{"formula": "YbBiO₂I", "sg": "P2₁/m, #11", "xc": "r²SCAN", "theoretical minimum direct band gap with spin-orbit coupling [eV]": 0.06}
{"formula": "KHg₅Br₁₁", "sg": "C2/m, #12", "xc": "r2SCAN+rVV10", "theoretical minimum direct band gap with spin-orbit coupling [eV]": 2.54}
{"formula": "Bi₂BrF₅", "sg": "Immm, #71", "xc": "r²SCAN", "theoretical minimum direct band gap with spin-orbit coupling [eV]": 3.00}
{"formula": "RbTlZrTe₃", "sg": "P2₁/m, #11", "xc": "r2SCAN+rVV10", "theoretical minimum direct band gap with spin-orbit coupling [eV]": 0.60}
{"formula": "NaRaSb", "sg": "P-62m, #189", "xc": "r2SCAN+rVV10", "theoretical minimum direct band gap with spin-orbit coupling [eV]": 1.05}
{"formula": "MgTaOsAl", "sg": "F-43m, #216", "xc": "r²SCAN", "theoretical minimum direct band gap with spin-orbit coupling [eV]": 1.15}
{"formula": "NaRa2NpO6", "sg": "Fm-3m", "xc": "r²SCAN", "theoretical minimum direct band gap with spin-orbit coupling [eV]": 0.95}
{"formula": "CdScNpO6", "sg": "P-31c", "xc": "r²SCAN", "theoretical minimum direct band gap with spin-orbit coupling [eV]": 1.07}
{"formula": "Tl₂PtBrCl₃", "sg": "Amm2, #38", "xc": "r2SCAN+rVV10", "theoretical minimum direct band gap with spin-orbit coupling [eV]": 1.71}
{"formula": "Pb2(OH)2BrCl", "sg": "Cm", "xc": "r²SCAN", "theoretical minimum direct band gap with spin-orbit coupling [eV]": 2.79}
{"formula": "C₄H₁₆Cl₆N₂Sn", "sg": "Pnnm, #58", "xc": "r2SCAN+rVV10", "theoretical minimum direct band gap with spin-orbit coupling [eV]": 3.39}
{"formula": "Rb₃PbHg₂F₉", "sg": "P-3m1, #164", "xc": "r²SCAN", "theoretical minimum direct band gap with spin-orbit coupling [eV]": 2.55}